compound, space group, case, method, remark, result, measured
LiMgBN2, I-4m2, -, PBEsol, -, computed band gap Eg 2.55 eV, -
ZrTi2GeO8, "Pmmm, orthorhombic", -, SOGGA11-X, doubtful: it includes the strain energy of another functional's geometry, ΔE_mix vs. Pmmm Zr3GeO8 and Pmmm Ti3GeO8 43.50 meV/atom, -
Ca2ZnO3, "P-3m1, trigonal", -, rigid-ion Morse (force field), -, cell volume per atom 12.1 A^3/atom, -
AgSn2, "Fm-3m, cubic", -, LDA, without LO-TO splitting, maximum zone-center phonon frequency (no LO-TO splitting) 124 cm-1, -
YInSb2S8, "C2/m, monoclinic", -, r2SCAN+D3(BJ), -, enthalpy of formation -0.76 eV atom⁻¹, -
SiGe, "Amm2, orthorhombic", strained +3% in shear between [100] and [001], r2SCAN, -, computed band gap Eg 0.50 eV, "Si0.5Ge0.5 (alloy, amorphous): optical gap 1.45 eV (film, hydrogenated a-Si,Ge:H, about 50 at.% Ge, glow discharge, Tauc plot)"
SrCaN4, "C2, monoclinic", uniaxially strained by +2% along [010], MACE-MPA-0 (machine-learned potential), without LO-TO splitting, maximum zone-center phonon frequency (no LO-TO splitting) 1473 cm-1, -
B4P2BiSb, "P-4m2, tetragonal", -, MS0, -, cell volume per atom 15.0 A^3/atom, -